tungsten nitride (W2N) (P4_2/mnm, No. 136) by mBEEF → formation enthalpy 0.2 eV atom⁻¹; vs lab value: W2N (Fm-3m): formation enthalpy -17.2 kcal/mol, or -0.249 eV/atom (298 K)
LaCoPb (P4/nmm) by DFT (LDA) → formation enthalpy -0.3 eV atom⁻¹
Sc3Cu4 (I4/mmm) by rev-vdW-DF2 (remark: doubtful: it includes the strain energy of another functional's geometry) → formation enthalpy -0.2 eV atom⁻¹
ordered Ag5AuAl0.5In1.5 (Pmmm, No. 47) by DFT (r2SCAN) → formation enthalpy -0.1 eV atom⁻¹